Computed values

zinc blende GaN doped with 25% Yb on the cation sites, relaxed lattice parameters and positions (zero stress), one Ga36Yb12N48 SQS, no configurational averaging by DFT (PBEsol) (remark: not checked against measurements) => a-axis lattice parameter 4.655 angstrom